{"compound": "(2×1)-reconstructed Si(100) surface with each dimer atom capped by a single H", "system": "band of the C-H stretch of CH2 bonded to C and N (the 3rd highest in wavenumber of 4 such; one mode per cell) at the reacting site after the step Si-H* + Hf(NEt2)4 → Si-Hf(NEt2)3* + HNEt2, 1.2 nm² cell", "method": "rev-vdW-DF2", "remark": "not checked against measurements; the product may have lower forms", "IR intensity per cell from the dynamic dipole normal to the surface [km/mol]": 1.8}
{"compound": "germanium (100)-(2×1) surface passivated with one OH and one H per dimer, OH groups in a line on one side of the dimer row", "system": "reaction O-H* + MgCp2 → O-Mg(C5H5)* + CpH (first ligand exchange), 1.28 nm² cell", "method": "ωB97M-V//r2SCAN+rVV10", "remark": "r2SCAN+rVV10 missed its lab check on barriers; a higher saddle may lie on the way", "forward reaction barrier from the adsorbed state [eV]": 0.71, "ΔE_TS with reactants at infinite separation as reference [eV]": -0.44, "activation energy of the reverse reaction starting from the adsorbed products [eV]": 0.55, "effective energy barrier including the desorption step (largest climb from any state to any later state) [eV]": 0.71}
{"compound": "Fe monomer at an A step (square microfacet) on Cu(111)", "method": "RPBE", "remark": "the same calculation in r2SCAN+rVV10 missed its lab check on metal adatoms", "adatom adsorption energy at the lower step edge, referenced to the isolated atom (negative if bound) [eV]": -2.940}
{"compound": "Hg-substituted InP (F-43m, In-site dopant fraction 6.25%, dopant concentration 1.2×10²¹ cm⁻³)", "system": "periodic array of neutral dopants, at the undoped r2SCAN+rVV10 lattice", "method": "r²SCAN", "remark": "not checked against measurements", "Δ(E_VBM − E_F) on switching on spin-orbit coupling for the pristine host in the rigid-band approximation (RBA) at the same p-type carrier density [eV]": 0.029}
{"compound": "reaction Ti(NH2)Cp2* → TiCp2* + NH2* on N/Ti-terminated TiN(100)", "method": "RPBE//rev-vdW-DF2", "intrinsic activation energy of the surface step, from the adsorbed reactant [eV]": 1.49}
{"compound": "m-ZrO2", "system": "Ta–Sr complex (Ta_Zr–Sr_Zr), in its lowest form at each charge", "method": "HSE06", "remark": "not checked against measurements", "V_rel (q = -1, E_F = VBM) [Å^3]": 8.5, "charge-state -1 relaxation volume, Fermi level pinned to the conduction band edge [Å^3]": 9.1, "formation energy shift per percent of tensile biaxial (001) strain, q = -1, at E_F = E_V [meV/%]": -202, "strain derivative of the defect formation energy under uniaxial tension along [100], charge state -1, Fermi level at the VBM [meV/%]": -90}
{"compound": "orthorhombic Hf0.5Zr0.5O2(100)/amorphous SiO2 stack", "system": "Zr atom (bonded to 6 O at 2.08 to 2.23 Å and 1 Cl at 2.52 Å; bonded to the added Cl; 1.5 Å into the orthorhombic Hf0.5Zr0.5O2 from the interface) at an O vacancy with added Cl (charge -1; 0.1 Å into the amorphous SiO2 from the interface) in a stack", "method": "HSE06 ΔSCF", "remark": "atoms' shifts narrowly missed their lab check; one small model of the interface; the alloy is an ordered stand-in; includes a wider rearrangement of the stack; atoms move off their sites", "ΔBE (Zr 3d, same atom, with defect minus without) [eV]": -0.33}
{"compound": "reaction Ti(CH3CH(CH3)O)4(g) + 2 Al(CH3)3(g) → TiAl(s) + Al(CH3CH(CH3)O)(CH3)2(g) + 5/6 CH3CH2CH3(g) + 13/6 CH3CHCH2(g) + 1/3 CH3CCH(g) + 3 CO(g) + 6 H2(g)", "method": "ωB97M(2) with measured sublimation enthalpies and rev-vdW-DF2's formation energy of the solid", "remark": "the same calculation in ωB97M-V missed its lab check", "change in enthalpy on reaction, ΔH, at 298 K [eV]": 8.61}
{"compound": "aluminum antimonide (AlSb)", "system": "S replacing Sb (S_Sb), charge +1, no free-carrier scattering", "method": "r2SCAN + T-matrix and Boltzmann transport", "remark": "this method missed its lab check on dopants that give free carriers; the defect's scattering is probably a little low", "defect density threshold for 10% suppression of κ_ph at room temperature [cm^-3]": 4.3e+18, "defect density threshold for 50% suppression of κ_ph at room temperature [cm^-3]": 9.6e+19}
{"compound": "reaction Cu(hfac)(cod)* → Cu(cyclo[CH2CH2CHCHCH2CHCHCH])(hfac)* + H* on Al/Cu-terminated θ-CuAl2(101)", "system": "cod: 1,5-cyclooctadiene, hfac: hexafluoroacetylacetonate", "method": "harmonic transition-state theory on r2SCAN+rVV10//rev-vdW-DF2", "remark": "the same calculation in rev-vdW-DF2 missed its lab check on barriers; a bond is so stretched that an adsorbate may be little more than its pieces; it probably has a faster way to split; further bonds break past the saddle", "base-10 logarithm of the per-site reverse rate constant in s⁻¹ at 300 °C and unit coverages": 1.0}
{"compound": "gas-phase conversion of PtH2F4 to PtH3F3 via protonolysis by H2 with release of HF", "method": "ωB97X-D3(BJ)", "remark": "a species has a lower, rearranged form", "reaction entropy ΔS_r (298 K, 1 bar) [J/(mol K)]": 35.4, "ZPE contribution to the enthalpy of reaction [kJ/mol]": 8.3}
{"compound": "α-cristobalite SiO2(101) with 4.9 single silanols per nm²", "system": "reaction O-H* + SiMe(OMe)3 + MeNH2 → O-SiMe(OMe)2* + MeOH + MeNH2 (first ligand exchange), 1.63 nm² cell", "method": "r2SCAN+rVV10", "E_HOMO (slab, vs. vacuum, before reaction) [eV]": -8.31, "energy of the slab's lowest unoccupied state relative to the vacuum level before reaction [eV]": -1.60, "post-reaction HOMO level of the slab relative to E_vac (any gaseous by-product removed) [eV]": -7.13, "vacuum-aligned lowest empty level of the slab after reaction and purge of any gaseous product [eV]": -1.01}
{"compound": "intermediate no. 3 in the aqueous reaction of the H2PO4⁻ anion that cleaves the Si-N bond of Si(NH2)2(OH)-N(SiH3)2, a silicon-nitride cluster model", "system": "3 further explicit waters, etchant at 1 mol/L, associative path; at this point: adduct", "method": "B3LYP-D4/C-PCM", "Si–N distance to the leaving group [Å]": 2.093}
{"compound": "fluorinated wurtzite ZnO(10-10) with 11.9 F per nm²", "system": "Ta atom (in Cl4Ta; bonded to 4 Cl, and to O and F of the surface) of reacted TaCl5 (split into Cl4Ta (on F, O and Zn) and Cl (on Zn)), coverage 0.75 per nm²", "method": "PBEsol ΔSCF on r2SCAN+rVV10 geometries", "remark": "its lab check passed, but had no case like this; the surface is metastable, as it has a lower form; its calibration, in a metal, may not carry over; other products may be lower; less sure, as electrons probably drifted into a level that the hole pulls down; functionals disagree widely; less sure for a transition metal in a compound", "binding energy E_b of the tantalum 4f7/2 level with respect to the vacuum level of the surface without adsorbates (calibrated to one measured line) [eV]": 33.05}
{"compound": "non-crystalline In-Zn oxide of metal composition In:Zn = 1:2", "system": "O atom (bonded to 4 Zn; 3.85 Å from the defect) at interstitial H (charge -1; as H on metal; nearest metals Zn at 1.8 Å, In at 2.0 Å, Zn at 2.8 Å, Zn at 3.0 Å and In at 3.0 Å)", "method": "r²SCAN", "remark": "such values missed their lab check; a learned potential made the glass; usually not the lowest form at this charge; the sign means little, as η is near 1", "C_Q (e²qQ/h) of ¹⁷O [MHz]": 1.97, "asymmetry parameter of the nuclear quadrupole interaction": 0.96}
{"compound": "near-interface O dangling bond back-bonded to two Hf for amorphous HfO2 on monolayer MoS2", "system": "1.4 Å into the amorphous HfO2 from interface 2", "method": "HSE06+D3(BJ)", "remark": "one site in one model; shallow levels aren't counted", "thermodynamically stable charge state for a Fermi energy at the VBM of single-layer MoS2 [e]": 1, "ground-state defect charge q with ε_F at the monolayer MoS2 conduction-band minimum [e]": -1}
{"compound": "zirconium nitride (ZrN)", "space_group": "#225", "system": "migration of the Rh interstitial", "method": "r²SCAN", "q_Bader(Rh) at the transition state [e]": -0.21, "transition-state rhodium magnetic moment [μB]": 0, "defect relaxation volume in the saddle-point configuration [Å^3]": 24.0, "shortest Rh–N separation in the transition-state geometry [Å]": 2.09, "shortest Rh–Zr separation in the transition-state geometry [Å]": 2.20}
{"compound": "non-crystalline In-Ga oxide of metal composition In:Ga = 1:2", "system": "O atom (of a hydroxyl; neighbours In at 2.13 Å (which has 6 O), In at 2.17 Å (6 O); H at 0.980 Å; 0.98 Å from the defect) at interstitial H (charge +1; as a hydroxyl; nearest metals Ga at 2.4 Å, In at 2.5 Å, Ga at 2.6 Å, In at 2.7 Å and Ga at 2.8 Å), 1 eV broadening, energy scale calibrated to ZnO's measured peak", "method": "r2SCAN with a full core hole", "remark": "not checked against measurements; a learned potential made the glass", "σ_peak (O K-edge absorption, 1st of 2 peaks) [Mb]": 1.14, "cross section at the 2nd of 2 maxima in the O K-edge NEXAFS [Mb]": 1.25}
{"compound": "Si-O bond breaking by H3PO4(aq) in SiO2 modeled as a SiF3-OSi(OH)3 cluster", "system": "4 further explicit waters, etchant at 1 mol/L, associative path", "method": "ωB97M-V/SMD//B3LYP-D4", "remark": "this method missed its lab check; the vibrations don't confirm a saddle", "ΔE_elec(separated reactants → TS5, Si–O bond breaking) [kJ/mol]": -40.0}
{"compound": "H out-diffusion at the Ru(10-10) surface", "system": "the most weakly bound atom of an adsorbed layer of 14.4 H atoms/nm² (10 per cell), with the others left on the surface, from its most stable site 2.15 to 4.3 Å deep to that up to 2.15 Å deep, no tunneling", "method": "BEEF-vdW + harmonic transition-state theory on rescaled rev-vdW-DF2 geometries and vibrations", "remark": "not checked against measurements", "log₁₀ k (T = 200 °C, k in s⁻¹)": 4.4, "log₁₀ k (T = 300 °C, k in s⁻¹)": 5.9, "log₁₀ k (T = 400 °C, k in s⁻¹)": 7.0}
{"compound": "added W atom in a-In2O3", "system": "charge +6, mean over cells' lowest sites", "method": "r²SCAN", "remark": "a learned potential made the glass", "Bader charge on the W atom [e]": 3.11, "net magnetic moment (spin) [μB]": 0.0}
{"compound": "dissociation of adsorbed SiHCl3 into adsorbed SiCl3 and H on the Si-terminated C54-TiSi2(111) surface precovered with 3.7 N(CH3)2/nm²", "system": "1.36 nm² cell", "method": "harmonic transition-state theory on r2SCAN+rVV10//rev-vdW-DF2", "remark": "the same calculation in rev-vdW-DF2 missed its lab check on clean surfaces' barriers; the barrier may be too high, as the path starts above the reactants' lowest state; the layer rearranges into a higher form than its reference, and a lower one may exist; DFT didn't follow the whole path; may be too fast, as any rise to the separated fragments isn't counted", "200 °C forward rate constant, log10(k/s⁻¹)": -0.4, "300 °C forward rate constant, log10(k/s⁻¹)": 1.7, "400 °C forward rate constant, log10(k/s⁻¹)": 3.2, "log10 of the probability of reaction per impinging gas molecule at 300 °C, provided the layer does not block it": -11.0}
{"compound": "interstitial Ni in organosilicate glass (SiCOH) with a CH3/Si ratio of 2/3", "system": "charge +1, mean over cells", "method": "DD-PBE0 on r2SCAN geometries", "remark": "not checked against measurements; the glass is a bond-switching model", "E_m for migration 10 Å away from the lowest-energy site [eV]": 0.85}
{"compound": "hexagonal La2O3", "space_group": "#164", "system": "H–Sr complex (H_i–Sr_La), charge -1, spin 1/2, about Cs symmetry, nucleus: La with 7 O at 2.35 to 2.74 Å, 4.84 Å from the atom with the most spin, mean of 2 alike", "method": "HSE06", "remark": "this charge is never the stable one; the isotropic part lacks core polarization", "isotropic hyperfine constant a_iso of ¹³⁹La [MHz]": 19.4, "axial component T of the ¹³⁹La A-tensor (A∥ = a_iso + 2T) [MHz]": 3.12}